Computed values

Crystal	Space group	System	Functional	Remark	Result
orthorhombic WO5P	P212121, #19	-	r²SCAN+U	-	highest phonon frequency 1243 cm-1; mean phonon frequency 484 cm-1; Debye temperature of the mean phonon frequency 928 K; widest phonon gap 161 cm-1; zero point energy 89.9 meV/atom; isochoric specific heat at 298 K 0.390 J/(g K)
orthorhombic InNbO4 (indium niobate)	Pnc2, #30	-	r2SCAN	-	strongest Raman line 411 cm-1; strongest Raman line percent of area 23; strongest Raman line efficiency 300 ×10⁻⁹ per cm per sr; total Raman efficiency 1300 ×10⁻⁹ per cm per sr; mean electronic permittivity 4.82
rhombohedral Sr3Bi2 (tristrontium dibismuthide)	R-3, #148	for T = 300 K	r²SCAN+rVV10	metallic, and in good metals electrons carry most of the heat; the lattice part leaves out scattering by electrons, so may be too high	lattice thermal conductivity (a) 0.96 W/(m K); lattice thermal conductivity (b) 0.96 W/(m K); lattice thermal conductivity (c) 0.95 W/(m K)
monoclinic MnPS3 (manganese phosphorus trisulfide)	C2/m, #12	-	HSE06	-	electronic permittivity 5.45; refractive index 2.33; birefringence 0.452; reflectance below the gap 0.160; electronic polarisability 14.6 Å³ per formula unit